| Crystal | Case | Theory | Remark | Ground-state Bader charge of Ge [e] | Bader charge of Ge with the core hole (hole charge included) [e] | Initial-state Ge 3d5/2 CLS range over like atoms (max − min) [eV] |
|---|---|---|---|---|---|---|
| hydrogen-passivated Ge(100)-2×1 surface with a single H on every dimer atom | surface Ge atom (bonded to H and 2 Ge, and to F of the adsorbate; 0.1 Å above the adsorbate-free surface's top heavy atom; one of 2 alike) beside reacted XeF2 (split into Xe (with no bond to the surface) and 2 × F (on Ge)), at a coverage of 0.78/nm² | r2SCAN on r2SCAN+rVV10 geometries | other products may be lower | 0.97 | 0.83 | 0.20 |